Formula  Space group  System  Theory  Remark  Result
RbPO3(100) slab  P2_1/c  11.9 Å slab  PBEsol+D3(BJ)  doubtful: it includes the strain energy of another functional's geometry  surface energy per unit area 0.42 J/m^2
Nb3Te  Pm-3n  Li substituting for Nb, 4.17% Li  DFT (r2SCAN)  -  DOS near E_F (about ±0.4 eV) 0.528 states/eV per atom
K2TlCl3  Immm  -  hybrid DFT (HSE06)  -  calculated minimum direct band gap 4.950 eV
WNbVCrC3  Pm  -  HSEsol  -  DOS near E_F (about ±0.4 eV) 0.437 states/eV per atom
MnNi5(10-10) slab  P-62m  14.8 Å slab  optB88-vdW  -  DOS near E_F (about ±0.2 eV) 1.455 states/eV per atom; spin polarisation in the vicinity of the Fermi level -52.56 %; largest on-site spin moment 3.117 Bohr magnetons
YRhAu2(100) slab  I4/mmm  6.0 Å slab  hybrid DFT (HSE06)  doubtful: it includes the strain energy of another functional's geometry  surface energy per unit area 1.71 J/m^2
Sr3Al2Si2(010) slab  Immm  7.1 Å slab  HSEsol  -  calculated band gap 0.00 eV
Sc2InAlN4(110) slab  P4/mmm  4.4 Å slab  hybrid DFT (HSE06)  -  surface energy per unit area 1.03 J/m^2
V4InC2Sb  P-6m2  Hg-for-In substitution (Hg_In), 1 of 4 replaced  PET-OMAD-S (machine-learned potential)  -  energy of substitution 0.15 eV
GaAlB2As4  Amm2  In-for-Al substitution (In_Al), 1 of 4 replaced  hybrid DFT (HSE06)  -  calculated largest energy gap near the Fermi level 1.280 eV; calculated energy separation between the highest filled and lowest empty states 1.280 eV
Nb14ZnSn  P4/mmm  neutral Nb vacancy (V_Nb) (site 5 of 5), 32-atom supercell, elemental reference states  DFT (r2SCAN)  -  formation enthalpy 2.44 eV
CdZn3S3Se  Cm  -  hybrid DFT (HSE06)  -  calculated largest energy gap near the Fermi level 2.623 eV; calculated energy separation between the highest filled and lowest empty states 2.623 eV
ZrCrGe(10-10) slab  P-62m  17.5 Å slab  WC  -  DOS near E_F (about ±0.2 eV) 0.587 states/eV per atom; spin polarisation in the vicinity of the Fermi level 6.19 %; largest on-site spin moment 2.775 Bohr magnetons
Ba2Sr3Ta4O15  P3m1  -  DFT (PBEsol)  -  m_e* 0.77 m0
Zr2Ta3Ir  P63/mmc  neutral Zr vacancy, 36-atom cell  HISS  doubtful: the average over energy may be far from the value at the Fermi level itself, and can even change the other way  DOS near E_F (about ±0.4 eV) 0.541 states/eV per atom
CuSnSb  P3m1  -  SevenNet-l3i5 (machine-learned potential)  -  lowest zone-center optical phonon frequency (negative if imaginary) 75.52 cm-1